Within r2SCAN, tetragonal KAgO2 [P4/mmm, #123] (remark: the magnetic order is undecided) is found to have a max. atomic moment of 0.23 μ_B, a saturation magnetization of 0.10 T, a magnitude of the spin polarisation of the Fermi-level density of states of 67 % and an energy advantage of parallel spin alignment over the best alternative arrangement of 1.1 meV per magnetic atom. RbMnTiO4 [C2/m] was studied in r²SCAN+U+rVV10, where its max. atomic moment equals 3.32 μ_B, its saturation magnetization equals 0.00 T and its energy advantage of parallel spin alignment over the best alternative arrangement equals -26.5 meV per magnetic atom.